First-principles data

| Formula | Space group | Case | measured | Theory | Remark | Result |
|---|---|---|---|---|---|---|
| Y2ZnO4 | C2/m | - | - | RS-DDH | - | calculated largest energy gap near the Fermi level 5.516 eV; calculated energy of the lowest unoccupied state relative to the highest occupied state 5.516 eV |
| Cd<sub>2</sub>ZnS<sub>2</sub>Se | Cm | neutral Se monovacancy (V<sub>Se</sub>) (site 1 of 2), 24 atoms/cell | - | GGA-PBEsol | - | calculated largest energy gap near the Fermi level 1.162 eV; calculated energy of the lowest unoccupied state relative to the highest occupied state 1.162 eV |
| zinc-blende GaN | - | Cd atom occupying a Ga lattice site (Cd<sub>Ga</sub>), on 1 of 16 sublattice sites | undoped GaN (zincblende, F-43m): band gap = 3.3 eV (0 K, direct) | HSE06 hybrid DFT | - | calculated largest energy gap near the Fermi level 2.647 eV; calculated energy of the lowest unoccupied state relative to the highest occupied state 0.000 eV |
| Cs2S | Pnma | neutral Kr interstitial, 48-atom cell | - | DD-RSH-CAM | - | calculated largest energy gap near the Fermi level 4.148 eV; calculated energy of the lowest unoccupied state relative to the highest occupied state 4.148 eV |
| Hf<sub>2</sub>TiN<sub>2</sub>O<sub>3</sub> | Amm2 | neutral Hf monovacancy (V<sub>Hf</sub>) (site 2 of 3), 48 atoms/cell | - | HSE06 hybrid DFT | doubtful: the moment doesn't fit the electron count, so bands are partly filled on this k-mesh | calculated largest energy gap near the Fermi level 1.196 eV; calculated energy of the lowest unoccupied state relative to the highest occupied state 0.000 eV; total spin moment per cell 1.502 μ_B; largest on-site spin moment 0.466 μ_B |
| Ge<sub>3</sub>Si<sub>2</sub> | Imm2 | neutral native Ge interstitial (Ge<sub>i</sub>), 30 atoms/cell | Si0.4Ge0.6 (alloy, amorphous): optical gap = 1.53 eV (film, hydrogenated (about 10 at.% H), E04 gap (absorption 10^4 cm-1), photothermal deflection spectroscopy) | r2SCAN+rVV10 | - | calculated largest energy gap near the Fermi level 0.421 eV; calculated energy of the lowest unoccupied state relative to the highest occupied state 0.000 eV |
| CdIn2S2Se2 | C2 | Te substituting for S, 1 in 10 | undoped CdIn2S2Se2 (phase not stated): band gap = 1.95 eV (298 K) | r2SCAN-L | - | calculated largest energy gap near the Fermi level 1.390 eV; calculated energy of the lowest unoccupied state relative to the highest occupied state 1.390 eV |
| Cd<sub>2</sub>ZnS<sub>2</sub>Te | Cm | neutral Zn monovacancy (V<sub>Zn</sub>), 36 atoms/cell | - | r2SCAN0 | doubtful: the k-mesh, or the interpolation on it, may be too coarse | calculated largest energy gap near the Fermi level 1.220 eV; total spin moment per cell 0.000 μ_B; largest on-site spin moment 0.284 μ_B |
| ScNiF5 | C2/c | neutral He interstitial, 28-atom cell | - | HSE03 | not the ground state | calculated largest energy gap near the Fermi level 5.715 eV; calculated energy of the lowest unoccupied state relative to the highest occupied state 5.715 eV; total spin moment per cell 8 μ_B; largest on-site spin moment 1.799 μ_B |
| CaLaAgSe<sub>3</sub> | P2<sub>1</sub>/m | neutral Ca monovacancy (V<sub>Ca</sub>), 24 atoms/cell | - | HSE06 hybrid DFT | - | calculated largest energy gap near the Fermi level 1.426 eV; calculated energy of the lowest unoccupied state relative to the highest occupied state 0.000 eV |
| NaLiBe2As2 | P-3m1 | neutral Na vacancy, 54-atom cell | - | r2SCAN meta-GGA | - | calculated largest energy gap near the Fermi level 1.826 eV; calculated energy of the lowest unoccupied state relative to the highest occupied state 0.000 eV |
| CrSeBr | P3m1 | neutral Se monovacancy (V<sub>Se</sub>), 27 atoms/cell | - | DD-RSH-CAM | - | calculated largest energy gap near the Fermi level 1.772 eV; calculated energy of the lowest unoccupied state relative to the highest occupied state 0.000 eV; total spin moment per cell 29 μ_B; largest on-site spin moment 3.699 μ_B |